Simulation summary

## orthorhombic Nb8BaO14 [Pbam, #55], 300 K
DFT-r2SCAN results
lattice thermal conductivity κL: 6.5 W/mK
isotopically pure lattice thermal conductivity: 6.6 W/mK
lattice thermal conductivity at a grain size of 100 nm: 3.8 W/mK
phononic thermal diffusivity: 2.5 mm²/s
volumetric heat capacity at constant volume: 2.59 MJ/(m³ K)
heat-capacity-weighted phonon–phonon linewidth in per cent of frequency: 1.3